Computed values

compound & space group & functional & result \\
\hline
Ru$_{3}$La$_{2}$Si & R$\bar{3}$m, #166 & DFT-r2SCAN & product of resistivity and electron mean free path along the least favourable axis 17.5 ×10⁻¹⁶ Ω m² \\
In$_{3}$Au$_{2}$Ca$_{3}$ & P$\bar{6}$2m, #189 & DFT-r2SCAN & product of resistivity and electron mean free path along the least favourable axis 16.7 ×10⁻¹⁶ Ω m² \\
SnAl$_{4}$Au$_{3}$Ba$_{2}$ & P$\bar{4}$m2, #115 & DFT-r2SCAN & product of resistivity and electron mean free path along the least favourable axis 39.1 ×10⁻¹⁶ Ω m² \\
ZrHfCN & R3m, #160 & DFT-r2SCAN & product of resistivity and electron mean free path along the least favourable axis 11.0 ×10⁻¹⁶ Ω m² \\
InLa & Cmcm, #63 & DFT-r2SCAN & product of resistivity and electron mean free path along the least favourable axis 43.1 ×10⁻¹⁶ Ω m² \\
Ba5GeBr5 & C2/m & r2SCAN+rVV10 & product of resistivity and electron mean free path along the least favourable axis 75.8 ×10⁻¹⁶ Ω m² \\
In$_{3}$Ti$_{7}$ & C2/m, #12 & DFT-r2SCAN & product of resistivity and electron mean free path along the least favourable axis 47.2 ×10⁻¹⁶ Ω m² \\
Hf2NiAs2 & P63/mmc & DFT-r2SCAN & product of resistivity and electron mean free path along the least favourable axis 48.9 ×10⁻¹⁶ Ω m² \\
AlRh$_{5}$Ca$_{2}$Si$_{2}$ & P4/mbm, #127 & DFT-r2SCAN & product of resistivity and electron mean free path along the least favourable axis 38.9 ×10⁻¹⁶ Ω m² \\
BiPtBa$_{2}$N & P4/mmm, #123 & r2SCAN+rVV10 & product of resistivity and electron mean free path along the least favourable axis 462 ×10⁻¹⁶ Ω m² \\
Mn$_{2}$NbTi$_{2}$ & Cmcm, #63 & DFT-r2SCAN & product of resistivity and electron mean free path along the least favourable axis 30.0 ×10⁻¹⁶ Ω m²; current spin polarisation P -6 % \\
AgPd$_{6}$Sb & P4/mmm, #123 & DFT-r2SCAN & product of resistivity and electron mean free path along the least favourable axis 12.2 ×10⁻¹⁶ Ω m² \\